Calculated properties

With r2SCAN+U shifted to the HSE06 gap, we obtain for monoclinic AgCrF$_{4}$ (P2$_{1}$/c) a threshold energy for direct absorption of 1 per micrometer of 4.24 eV, a computed absorption threshold measured from the band-gap energy of 0.74 eV, a threshold energy for direct absorption of 10 per micrometer of 5.15 eV, a direct absorption coefficient at 589 nm of 0.00 per μm and an ideal solar cell efficiency for a 0.5 μm thick absorber with direct absorption only of 0.1 %.

With r2SCAN shifted to the HSE06 gap, we obtain for Tl3WO3F3 (R3) a threshold energy for direct absorption of 1 per micrometer of 4.76 eV, a computed absorption threshold measured from the band-gap energy of 0.45 eV, a threshold energy for direct absorption of 10 per micrometer of 4.78 eV, a direct absorption coefficient at 589 nm of 0.00 per μm and an ideal solar cell efficiency for a 0.5 μm thick absorber with direct absorption only of 0.0 %.